Simulation summary

With r²SCAN, we obtain for Hg2Mo2O7 (No. 2) a bulk over shear modulus of 1.70, a longitudinal sound speed of 3.39 km/s, a transverse sound speed of 1.95 km/s, a mean sound speed of 2.16 km/s, a Debye temperature of 260 K and a minimum lattice thermal conductivity of 0.66 W/(m K).